DFT results

| Crystal | Space group | Case | Method | Remark | Result |
|---|---|---|---|---|---|
| tetragonal MoIr6Ga | P4/mmm | - | vdW-DF-cx | - | near-Fermi-level density of states (DOS, window half-width ≈ 0.4 eV) 0.635 states/eV per atom |
| cubic ZnIn2 | Fm-3m | Hg_In, site fraction 1/16 | optPBE-vdW | doubtful: it includes the strain energy of another functional's geometry | substitutional energy 0.1 eV |